First-principles data

Calculations on ordered Hf0.125Ti0.875Si (#8) (-0.8% uniaxial strain along [010]) with DFT (PBE) yield a N(E) within ~0.4 eV of EF of 0.404 states/eV per atom.